DFT results

RuSbS (P21/c), holes; HSE06 + spin-orbit coupling; highest power factor over relaxation time (300 K) 17 ×10¹⁰ W/(m K² s); highest power factor over relaxation time (600 K) 42 ×10¹⁰ W/(m K² s); highest power factor over relaxation time (900 K) 57 ×10¹⁰ W/(m K² s)
HoPtBi (F-43m), electrons; HSE06 hybrid DFT; highest power factor over relaxation time (300 K) 2.6 ×10¹⁰ W/(m K² s); highest power factor over relaxation time (600 K) 12 ×10¹⁰ W/(m K² s); highest power factor over relaxation time (900 K) 35 ×10¹⁰ W/(m K² s)